rev-vdW-DF2 run on F2 adsorbed on Ir(111), with a quarter layer of O in fcc hollows (2×2), coverage 0.98 per nm², reacted: split into 2 × F (on Ir), 1 F-F bond opened (remark: not checked against measurements) finished: energy change on reactive adsorption of the gas-phase molecule (negative if exothermic) = -5.13 eV
RPBE run on Al (space group Fm-3m), in shear on (111) along [11-2], other stresses relaxed (remark: not checked against measurements; in r2SCAN an instability sets in before the peak) finished: engineering shear strain at peak shear stress = 19.6 %
B2GP-PLYP-D3(BJ)//ωB97X-D3(BJ) run on gas-phase dissociative electron attachment e⁻ + GeH2Me2 → GeH2Me⁻ + CH3 (remark: not checked against measurements) finished: thermochemical onset at 0 K = 2.01 eV
ωB97X-D3(BJ) run on addition VOCl3(g) + H2(g) → VH(OH)Cl3(g) finished: ΔrS(298 K, 1 bar) = -102.3 J/(mol K), ΔZPE of reaction = 19.3 kJ mol⁻¹
r2SCAN+rVV10 run on one palladium atom on free-standing monolayer 1H-WSe2 with oxygen in place of one selenium of the upper face, adsorbed state reached from the upper face, periodic substrate layer of 81 atoms finished: E_HOMO vs. vacuum level on the side with the atom = -5.15 eV, lowest unoccupied eigenvalue aligned to the electrostatic vacuum potential on the atom's side = -3.61 eV
r2SCAN on r2SCAN+rVV10 geometries run on amorphous HfO2 network, one H2 molecule (remark: not checked against measurements; a learned potential made the glass; for the intact gas, which may also react with the glass; in some cells the gas reacts beyond the saddle, or a lower path may be missing) finished: median permeation activation energy EP (5 cells, maximum along the most favorable pathway through the glass, measured from the free gas) = 2.06 eV, overall diffusion barrier along the optimal minimum-energy path (MEP) through the glass, referenced to the lowest-energy site (5-cell median) = 1.82 eV
rev-vdW-DF2 run on Ti in place of one Cu atom 4.1 Å below the Cu(111) surface (remark: this method missed its lab check on pure metals) finished: Ti-for-Cu substitution energy vs. solid titanium and copper = 0.15 eV
rev-vdW-DF2 run on CH2 on Al-terminated RuAl(100) with a preadsorbed CH3 density of 5.6 × 10¹⁴ cm⁻², periodic surface cell of 1.07 square nanometres finished: shortest C–Al bond length between adsorbate and surface = 2.02 Å, C-H bond length of the adsorbed species = 1.10 Å
DFT (r2SCAN) run on O substituting for N in a TiN(111)/monoclinic HfO2(001)/TiN(111) stack, in the electrode, 3.5 Å from interface 1, coordinated by 6 Ti, 6.3×10¹³ cm⁻² (remark: one site in one model; not checked against measurements) finished: formation energy at the Fermi energy of the electrode, using O2 and N2 molecules as chemical potential references = -1.68 eV
HSE06 on r2SCAN geometries run on amorphous In-Zn oxide (In:Zn = 1:5), O atom (bonded to 1 In and 3 Zn; 2.80 Å from the defect) at an O vacancy holding one H (charge +1; as H on metal; the missing O was bonded to 4 Zn; nearest metals Zn at 1.8 Å, Zn at 1.8 Å, Zn at 2.4 Å, Zn at 2.9 Å and Zn at 3.1 Å) (remark: such values missed their lab check; a learned potential made the glass; the sign means little, as η is near 1) finished: nuclear quadrupole coupling constant C_Q of ¹⁷O = 1.20 MHz
PBEsol on r2SCAN geometries run on Mo2N (space group I41/amd), dissolved Ti, rich limits set by the pure elements or spontaneous vacancies, ignoring other compounds (remark: the same calculation in r2SCAN missed its lab check; the host's order may not be its lowest; the perfect host can distort, which makes this less sure; may not be converged with the cell's size; this route is in doubt) finished: equilibrium Ea for Mo-vacancy-assisted diffusion from the ground-state site, Mo-rich = 3.30 eV, equilibrium activation energy Q for diffusion via Mo vacancies in the N-rich limit, measured from its lowest-energy site = 3.01 eV
DFT (PBEsol) run on (101) face of α-cristobalite SiO2 bearing 2.4 –OSi(CH3)3 and 2.4 –OH groups per square nanometer, band of the rock of CH3 bonded to Si (mixed with the antisymmetric Si-C stretch of CH3 bonded to Si; motion of the slab's own bonds; the 3rd highest in wavenumber of 3 such; 12 modes per cell), slab model with a cell area of 1.6 nm² (remark: not checked against measurements; one of several forms of this termination; less sure, as it couples to atoms that were held) finished: infrared intensity I⊥ (per cell, field perpendicular to the surface plane) = 2.9 km/mol